Calculated properties

Task: estimate the r2SCAN result for FeCu2Zn (P4mm).
Answer: ρλ along the worst axis 10.6 ×10⁻¹⁶ Ω m² and current spin polarisation P 51 %

Q: What does r2SCAN give for Sc2InSe4 (Cmcm, No. 63)?
A: The ρλ along the worst axis is 179 ×10⁻¹⁶ Ω m².

Task: estimate the r2SCAN result for Ca2PdIn3 (P63/mmc, No. 194).
Answer: ρλ along the worst axis 20.9 ×10⁻¹⁶ Ω m²

Q: What does r2SCAN give for Sr3MgZn3 (Cmcm, No. 63)?
A: The ρλ along the worst axis is 41.7 ×10⁻¹⁶ Ω m² and the current spin polarisation P is 8 %.

Task: estimate the r2SCAN result for ScTiNi (Pnma, No. 62).
Answer: ρλ along the worst axis 30.7 ×10⁻¹⁶ Ω m²

Task: estimate the r2SCAN result for AgGa3Al2 (C2/m).
Answer: ρλ along the worst axis 12.0 ×10⁻¹⁶ Ω m²

Task: estimate the r2SCAN result for Ba8Pt4Ag (Cm).
Answer: ρλ along the worst axis 117 ×10⁻¹⁶ Ω m²

Q: What does r2SCAN give for Y5ZrAs6 (C2/m, No. 12)?
A: The ρλ along the worst axis is 37.6 ×10⁻¹⁶ Ω m².

Q: What does r2SCAN give for Sc2Ru5GaB2 (P4/mbm, No. 127)?
A: The ρλ along the worst axis is 23.3 ×10⁻¹⁶ Ω m².

Task: estimate the r2SCAN result for Ni9Al2Sb (P4/mmm, No. 123).
Answer: ρλ along the worst axis 85.5 ×10⁻¹⁶ Ω m²

Q: What does r2SCAN give for La2Pt9Al (Cmmm)?
A: The ρλ along the worst axis is 20.6 ×10⁻¹⁶ Ω m².

Q: What does r2SCAN give for Gd2CuZnAs2O2 (P-4m2, No. 115)?
A: The ρλ along the worst axis is 452 ×10⁻¹⁶ Ω m².

Task: estimate the r2SCAN result for Th3In5 (Cmcm).
Answer: ρλ along the worst axis 36.5 ×10⁻¹⁶ Ω m²

Q: What does r2SCAN give for CeFe9Si4 (I4/mcm)?
A: The ρλ along the worst axis is 22.7 ×10⁻¹⁶ Ω m² and the current spin polarisation P is 76 %.

Q: What does r2SCAN give for Mg3RhAg2 (P4/mmm, No. 123)?
A: The ρλ along the worst axis is 12.7 ×10⁻¹⁶ Ω m².

Q: What does r2SCAN give for YTa2Al4 (I4/mmm, No. 139)?
A: The ρλ along the worst axis is 19.6 ×10⁻¹⁶ Ω m².